Calculated properties

formula  symmetry  case  functional  remark  result
Rb2CsKAg4S4  C2/m  +2% biaxial strain in the (100) plane  HSE06 hybrid DFT  -  calculated band gap 1.36 eV
GaBr2I  P63/mmc  -  HSE06 hybrid DFT  doubtful: it relaxed to a cell whose proportions differ from the given one's by over 8%  energy of formation -0.37 eV per atom